DFT results

At the r2SCAN meta-GGA level, Ba3Au5 (space group Cmcm) shows a calculated band gap of 0.00 eV.

According to r2SCAN+U, orthorhombic Br5 Ce2 F2 (space group Cmmm) has an electrons per atom (filled shells, F 2p) of 5.4 and a band centre from the Fermi level (filled shells, F 2p) of -4.94 eV.

According to r2SCAN+rVV10, BaYb2Sb2 (space group P-3m1) has a colour CIELAB (L*) of 62, a colour CIELAB (a*) of -3, a colour CIELAB (b*) of -3 and a colour CIELAB (C*) of 4.

At the r2SCAN+U shifted to the HSE06 gap level, Ba3CoTa2O9 (space group P-3m1) shows an onset of direct absorption at 1 per μm of 4.15 eV, a calculated onset above band gap of 0.45 eV, an onset of direct absorption at 10 per μm of 5.01 eV, a direct absorption at 589 nm of 0.00 per μm and an efficiency of an ideal solar cell 0.5 μm thick by direct absorption of 0.0 %.

At the r2SCAN meta-GGA level, orthorhombic Bi1 Mg2 O6 V1 (space group Cmcm) shows an electron mass (along c) of 0.92 m_e, an electron mass (along a) of 1.7 m_e and an electron mass (along b) of 24 m_e.

According to r2SCAN meta-GGA, orthorhombic Cu1 F5 Mg1 (space group Immm) has a distance to the next valence band of its spin of 0.03 eV.

According to r2SCAN meta-GGA, orthorhombic Al2 Ga1 Sc8 (space group Immm) has an energy of formation of -0.27 eV per atom.

According to r2SCAN meta-GGA, triclinic Cu1 O7 Rb4 Si2 (space group P-1) has an elastic constant (C45) of -0.5 GPa, an elastic constant (C46) of 0.4 GPa and an elastic constant (C56) of 0.6 GPa.